First-principles data

[SevenNet-l3i5 (machine-learned potential)] W2CrMn (space group Fm-3m), in the unit cell of Nb2CrMn: bulk modulus = 126 GPa
[DFT-PBEsol] Fe5Pt2 (space group C2/m): volume = 12.5 Å³/atom
[DFT-PBEsol] In5GaP6 (space group P3m1), -1% (0001) biaxial strain: computed smallest direct gap = 0.483 eV
[hybrid DFT (HSE06)] W3Si2 (space group P4/mbm), +2% (001) biaxial strain: computed band gap = 0.00 eV